Computed values

crystal  system  functional  remark  electric displacement field in the film's middle [μC/cm²]
(001)-oriented polar orthorhombic Hf$_{0.5}$Zr$_{0.5}$O$_{2}$ (space group Pca2_1) between short-circuited oxygen-terminated RuO$_{2}$(100) electrodes  8 cation planes thick, ordered alloy, rutile RuO2 strained to fit the film, abrupt single-domain model, polarization counted from cubic fluorite, with 1/2 O added for each outermost cation at its top interface, polarized away from the top interface  r2SCAN+rVV10  not checked against measurements; sensitive to spin; the film became distorted at an interface  25.5